First-principles data

When an O atom (bonded to 1 In, 1 Ga and 2 Zn at 1.93 to 2.20 Å) in amorphous phase of InGaZnO₄ (3 K/ps quench) (quenched structure 2, no defects) is calculated with r²SCAN with semicore states (remark: such values missed their lab check; a learned potential made the glass), the C_Q(¹⁷O) is 2.04 MHz.